Task: estimate the r2SCAN+rVV10 result for a C atom (in C3H9Si; bonded to 3 H and Si, and to Re of the surface) of the adsorbed product of the step SiMe3(NMe2) → SiMe3* + NMe2* on bare Re(0001) (coverage 0.95 per nm²) (remark: the product may have lower forms).
Answer: shortest C–H bond length 1.09 Å, max. C-H bond distance 1.12 Å, d(C–Si) 1.92 Å, d(C–Re_surf) 2.63 Å and z − z(top heavy atom of the adsorbate-free surface) 2.7 Å

Task: estimate the DFT (r2SCAN) result for the Sn-Te pair (Sn_Si–Te_Si) in diamond cubic Si (space group Fd-3m, No. 227) (in its lowest form at each charge).
Answer: P_min (q = 0), lowest principal value of the elastic dipole tensor Pij (P > 0 for expansion) 8.6 eV, intermediate eigenvalue of the elastic dipole tensor in charge state 0 (positive for lattice expansion) 15.5 eV and highest principal component of the elastic dipole tensor, P_max (charge state 0, positive for expansion of the host) 15.5 eV

Task: estimate the harmonic transition-state theory on rev-vdW-DF2 result for SiH4* → SiH3* + H* on Si-terminated PtSi(011) (b < a < c) with 5.7 F nm⁻² preadsorbed (1.58 nm² cell) (remark: this method missed its lab check on clean surfaces' barriers; the layer has a lower arrangement that the search missed; the surface itself rearranges; counts from the reactant's rearranged layer; any barrier to entering the layer is left out).
Answer: log10 of the reactive sticking coefficient at 300 °C, neglecting site blocking by the layer -5.3

Q: What does DFT (r2SCAN) give for beryllium selenide (BeSe) (space group F-43m, No. 216) (in shear on (111) along [11-2], other stresses relaxed)?
A: The strain energy at 1.4% shear strain is 0.5 meV atom⁻¹, the strain energy at 3.5% shear strain is 3.0 meV atom⁻¹, the strain energy at 7% shear strain is 11.7 meV atom⁻¹, the strain energy at 10.5% shear strain is 25.3 meV atom⁻¹, the strain energy at 14% shear strain is 43.3 meV atom⁻¹ and the strain energy at 17.5% shear strain is 65.0 meV atom⁻¹.

Task: estimate the RPBE//rev-vdW-DF2 result for the elementary step CH3OH* + O* ⟶ CH3O* + OH* on O-precovered Mo(110) at 6.2 O per nm² (1.12 nm² cell).
Answer: activation energy Ea (reference: reactants adsorbed separately) 0.44 eV, ETS − E(separately adsorbed products) 0.75 eV and transition-state energy relative to that on the clean surface, both referenced to the gas phase 0.51 eV

Q: What does hybrid DFT (HSE06) give for the Si-Ti pair (Si_Al–Ti_Al) in 2H-AlN (charge -1, spin 3/2, about C1 symmetry, nucleus: Si with 4 N at 1.68 to 1.79 Å, part of the defect, 3.21 Å from the atom with the most spin) (remark: the isotropic part lacks core polarization)?
A: The weakest principal silicon-29 hyperfine coupling is -29.6 MHz, the median-magnitude eigenvalue of A(²⁹Si) is -30.5 MHz and the silicon-29 hyperfine interaction along the principal axis of strongest coupling is -32.4 MHz.

Task: estimate the PBEsol on HSE06 geometries result for the N-Y pair (N_O–Y_Ti) in anatase TiO2 (space group I41/amd, No. 141) (charge +1, spin 1/2, about Cs symmetry, nucleus: O with 1 N at 1.34 Å and 3 Ti at 2.03 to 2.66 Å, 1.34 Å from the atom with the most spin).
Answer: isotropic ¹⁷O hyperfine constant A_iso -14.4 MHz, axial component of the ¹⁷O hyperfine tensor, (A∥ − A_iso)/2 -52.1 MHz, ¹⁷O quadrupole coupling constant -9.53 MHz and ∫(ρ↑ − ρ↓) dV over the atom's Voronoi cell 0.302 electrons

Q: What does DFT (r2SCAN) give for a Cd vacancy defect in zinc-blende CdTe (space group F-43m, No. 216) (net spin 1 μB at charge -1 and 0 μB at charge -2) (remark: one charge is never the lowest (negative U))?
A: The mass-weighted atomic displacement between the relaxed -1 and -2 charge states is 2.49 amu^½ Å and the maximum atomic displacement between charge states -1 and -2 is 0.09 Å.

Q: What does PBEsol on HSE06 geometries give for a Ge dopant on a La site in A-type La2O3 (charge 0, spin 1/2, about C3v symmetry, nucleus: O with 1 Ge at 1.93 Å and 3 La at 2.51 to 2.56 Å, 1.93 Å from the atom with the most spin, mean of 3 alike) (remark: this charge is never the stable one)?
A: The isotropic ¹⁷O hyperfine constant A_iso is -89.6 MHz, the axial component of the ¹⁷O hyperfine tensor, (A∥ − A_iso)/2 is -18.3 MHz, the ¹⁷O quadrupole coupling constant is -4.47 MHz and the ∫(ρ↑ − ρ↓) dV over the atom's Voronoi cell is 0.136 electrons.

Q: What does hybrid DFT (HSE06) give for the Mn-O pair (Mn_Ga–O_N) in wurtzite GaN (charge +1, spin 2, about Cs symmetry, nucleus: Ga with 4 N at 1.94 to 1.95 Å, 3.11 Å from the atom with the most spin, mean of 2 alike)?
A: The CQ(⁶⁹Ga) is 4.80 MHz, the electric field gradient asymmetry parameter is 0.87, the ∫(ρ↑ − ρ↓) dV over the atom's Voronoi cell is 0.010 electrons, the site-projected net spin of s character (PAW sphere) is 0.003 electrons, the local p-channel spin population (PAW-sphere projection) is 0.005 electrons and the d-orbital spin population in the atom's PAW sphere is 0.002 electrons.

Q: What does HSE06 on r2SCAN geometries give for an In atom (bonded to 6 O; to 5 O without the defect; 3.41 Å from the defect) at an O vacancy (charge 0; the missing O was bonded to 3 Ga; nearest metals Ga at 1.5 Å, Ga at 1.6 Å, Ga at 2.6 Å, In at 3.1 Å and Ga at 3.4 Å) in amorphous indium gallium oxide with an atomic In:Ga ratio of 1:2 (remark: such values missed their lab check, which had only other elements; a learned potential made the glass)?
A: The C_Q(¹¹⁵In) is -176 MHz.

Q: What does r2SCAN+rVV10 with HSE06 band edges give for an interstitial Ru atom in tellurobismuthite (Bi2Te3) (remark: a lower state may be missing; a charge may not be stable; this method missed its lab check on levels)?
A: The ZPL position for hole capture by a center of charge +1 is 0.54 eV, the Franck–Condon shift for hole capture at charge +1 is 0.08 eV and the emission bandwidth at 300 K for hole capture by a center of charge +1 is 0.15 eV.

Q: What does HSE06-D3(BJ)//r2SCAN+rVV10 give for the etch step (*Ge)(*GeH)2GeI + HI(g) → (*GeH)2GeI2 + *GeH (HI breaking the Ge-Ge back bond) on Ge(110), with one H on each top Ge atom (1.36 nm² cell) (remark: not checked against measurements; other bonds change too)?
A: The product energy relative to the separated reactants is -0.28 eV.

Task: estimate the LC-ωPBE-D3(BJ)/SMD//B3LYP-D4 with no outer waters result for the aqueous equilibrium [WO(OH)3(H2O)2] + H4SiO4 ⇌ [WO(H3SiO4)(OH)2(H2O)2] + H2O (ligand, in any protonation state: silicate) (remark: not checked against measurements, and ωB97M-V/SMD's mean absolute error on binding constants is 9.3 log units).
Answer: logarithmic equilibrium constant log K at 25 °C 2.1

Q: What does ωB97M-V/SMD//B3LYP-D4 give for W–O bond cleavage in WO2(OH)-OWO2OH (a cluster model of WO3) by H3PO4 in aqueous solution (4 further explicit waters, etchant at 1 mol/L, a path on which the metal first binds the new group) (remark: this method missed its lab check; includes the metal's uptake of water; the metal may hold too few waters; forms with a further bridge, which can be much lower, were left out)?
A: The G(TS4) − G(separated reactants) for W-O cleavage at 25 °C is -11.8 kJ/mol and the free energy of the product complex with respect to the isolated reactants at 25 °C is -35.1 kJ/mol.

Task: estimate the r2SCAN ΔSCF on r2SCAN+rVV10 geometries result for an N atom (in C8H24N4Ta; bonded to 2 C and Ta) of the adsorbed product of the step O-H* + Ta(NMe2)5 → O-Ta(NMe2)4* + HNMe2 on hydroxyl-terminated bixbyite In2O3(111) with 3.4 bridging OH groups per square nanometer (coverage 0.56 per nm²) (remark: its lab check passed, but had no case like this; the product may have lower forms).
Answer: EB(N 1s) (adsorbate-free surface E_vac = 0, calibrated to one experimental line) 403.05 eV

Q: What does DFT (r2SCAN) give for one additional H atom incorporated in an amorphous Cu60Zr40 matrix (mean over cells) (remark: this method missed its lab check on diffusion barriers; a learned potential made the glass)?
A: The zero-point correction to the solution energy at the most stable site from H2 gas is 0.07 eV, the ZPE contribution to the permeation activation energy, referenced to H2 molecules in the gas phase is 0.02 eV and the zero-point energy correction to the activation energy for diffusion is -0.05 eV.

Task: estimate the RPBE on r2SCAN geometries result for Zn at an W site in a-W50Si20N30 (mean over sites) (remark: not checked against measurements; a learned potential made the glass; only 2 sites gave a value; sites were chosen for an easy hop of the host's atom).
Answer: activation barrier for a jump into an adjacent vacant W site 0.32 eV

Q: What does r2SCAN-D4/SMD//B3LYP-D4 give for NH4⁺-assisted cleavage by F⁻ of the Si–Ge bond in a SiH2(GeH3)-GeH3 cluster representing SiGe in water (3 further explicit waters, etchant at 1 mol/L, its parts already together, an alternative to the lowest path found, associative path) (remark: this method missed its lab check; rough, as a constrained structure stands in for a saddle; ωB97M-V's barriers for Ge and SiGe are far above those from measured etch rates)?
A: The overall free-energy barrier ΔG‡ (25 °C, largest climb from the reactants or any earlier minimum) is 92.3 kJ/mol.

Task: estimate the LAK on r2SCAN geometries result for an O atom (bonded to 1 In and 2 Ga; to 1 In, 2 Ga and 1 Zn without the defect; 3.91 Å from the defect) at an O vacancy (charge +2; the missing O was bonded to 2 Ga and 1 Zn; nearest metals Ga at 2.0 Å, Ga at 2.3 Å, Ga at 2.6 Å, Zn at 2.7 Å and In at 3.4 Å) in amorphous 1:4:1 indium-gallium-zinc oxide (remark: such values missed their lab check; a learned potential made the glass; includes a lasting rearrangement of the glass).
Answer: C_Q(¹⁷O) 4.03 MHz

Q: What does HSE06-D3//r2SCAN+rVV10 give for NF3 adsorbed on bare GaAs(110) (coverage 0.74 per nm², reacted: split into NF (on As and Ga) and 2 × F (on Ga), 2 F-N bonds opened) (remark: the same calculation in r2SCAN+rVV10 missed its lab check; other products may be lower)?
A: The reactive adsorption energy from the gas (negative if exothermic) is -3.56 eV.

Task: estimate the r2SCAN+rVV10 result for a 6-atom Co cluster on bare CoSi2(111), ending in a Si-Co-Si trilayer (unreacted with the surface) (remark: this method missed its lab check; a larger cell may hold a lower, longer shape; the flat form isn't level).
Answer: ΔE(upright or heaped − flat-lying) 1.88 eV

Q: What does a mean-field microkinetic model on rev-vdW-DF2 (worse than guessing on published processes) give for the TiN film grown by thermal ALD from successive Ti(CH3)Cl3, H2 and NH3 exposures, in that order, on N/Ti-terminated TiN(100) (doses: 10 Pa for 2 s then 100 Pa for 10 s then 100 Pa for 10 s, with 5 s purges) (remark: this model missed its lab check; the model lacks some of a nitride's states, so a lack of growth may be false; growth from the precursor alone may be false; the model has no sink for the precursor's carbon, so any that stays limits growth; no sign that the precursor is stable; the precursor may go on decomposing, so the real window may end far lower; by-products leave only because the model's crowding weakens their binding)?
A: The maximum deposition temperature within the ALD window, scanned from 50 to 400 °C is 400 °C.

Task: estimate the r2SCAN with HSE06 band edges result for a Sb dopant on a Zn site in zinc-blende ZnS (in the growth that favours it most, with chemical potentials relative to the elements of 0 eV for Sb and -1.46 eV for Zn) (remark: not checked against measurements).
Answer: defect formation energy ΔHD,q (q = +2, EF = EV) -0.25 eV, defect formation energy ΔHD,q (q = +1, EF = EV) 0.30 eV, defect formation energy ΔHD,q (q = 0, EF = EV) 2.50 eV, defect formation energy ΔHD,q (q = -1, EF = EV) 5.47 eV, defect formation energy ΔHD,q (q = -2, EF = EV) 9.01 eV and defect formation energy with EF halfway between the VBM and CBM 1.98 eV

Task: estimate the rev-vdW-DF2//r2SCAN+rVV10 result for the reaction Cl* + H* → HCl(g) (recombinative desorption) at two top atoms that face each other across a trough (In-Cl and Sb-H) on otherwise clean InSb(110) surface (1.80 nm² cell) (remark: not checked against measurements).
Answer: energy change of reaction, final state = separated products 0.68 eV, reaction energy ΔE before by-product desorption, products adsorbed 0.28 eV and E_des of the gaseous product 0.40 eV

Q: What does DFT-PBEsol give for a NaCl-type MgO–ZnO superlattice with (110) orientation (2 and 2 cation planes in turn, stress-free, space group Pmmn, pseudocubic axes a ≤ b, single domain at 0 K and fixed strain) (remark: not checked against measurements; r2SCAN+rVV10 misses the rise in permittivity seen in real (Be,Mg)O films)?
A: The lowest principal value of the static dielectric constant κ is 14.9, the middle eigenvalue of ε_static is 16.0 and the static dielectric constant εs (largest principal component) is 18.0.

Q: What does one-shot HSE06 on r2SCAN+rVV10 orbitals and geometries give for a free-standing (011) slab of polar orthorhombic (Pca21) HfO2 with 8 cation layers (polar axis c, with 1 HCl taken up on each face per 37 Å² cell) (remark: not checked against measurements; the bare film is only metastable; it may have no barrier to the lower form; sensitive to the arrangement of H; only metastable)?
A: The Δ(E_vac − E_VBM) relative to the bare film (bulk VBM, mean of the two faces) is 2.02 eV.

Task: estimate the PBEsol ΔSCF on r2SCAN+rVV10 geometries result for a C atom (in C9H24HfN3; bonded to 3 H and N; one of 3 alike) of the adsorbed product of the step O-H* + Hf(NEtMe)4 → O-Hf(NEtMe)3* + HNEtMe on amorphous SiO2 with 4.1 OH groups/nm² (coverage 0.69 per nm²) (remark: not checked against measurements; one small patch, and a learned potential made the glass; the surface is metastable, as it has a lower form; the product may have lower forms).
Answer: C 1s binding-energy shift relative to gas-phase Hf(NEtMe)4 (C bonded to 3 H and N), averaged over 4 atoms of this kind 0.30 eV

Q: What does DFT (r2SCAN) give for O on P's site in zinc-blende GaP (space group F-43m) (charge 0, C3v symmetry, local vibrational mode: the only one, 2-fold degenerate) (remark: may lie within the host's longitudinal optical band)?
A: The mode kinetic energy fraction on the defect O is 0.77, the squared amplitude of the normalized mass-weighted eigenvector on a Ga atom 2.01 Å from the defect O, largest of 3 such values is 0.02, the fraction of the mode's kinetic energy on a Ga atom 2.01 Å from the defect's O atom (2nd largest fraction among 3 such atoms) is 0.02 and the fraction of the mode's kinetic energy on a Ga atom 2.01 Å from the defect's O atom (3rd largest fraction among 3 such atoms) is 0.02.

Task: estimate the DFT-PBEsol result for a Ru monomer at a triangular-microfacet B step of Ru(0001) with every third edge atom replaced by Ta (remark: the added element's arrangement is assumed).
Answer: E_step − E_terrace (adatom at the lower step edge) -0.711 eV

Task: estimate the LAK on r2SCAN geometries result for an O atom (bonded to 2 In and 2 Zn; 3.46 Å from the defect) at an O vacancy holding one H (charge +1; as H on metal; the missing O was bonded to 2 In and 1 Zn; nearest metals Zn at 1.8 Å, In at 2.0 Å, In at 2.3 Å, In at 3.2 Å and Zn at 3.5 Å) in amorphous indium zinc oxide with an atomic In:Zn ratio of 1:2 (remark: such values missed their lab check; a learned potential made the glass).
Answer: C_Q(¹⁷O) 1.71 MHz

Q: What does PBEsol at r2SCAN's lattice give for the P-Se pair (P_In–Se_P) in zinc-blende InP (charge +1, C3v symmetry, local vibrational mode: the 3rd highest of 5, mostly of atoms other than the defect's P, 2-fold degenerate, in a phonon gap) (remark: its lab check passed, but had no case like this)?
A: The ω_harm (64-site cell, 1 k-point) is 273 1/cm.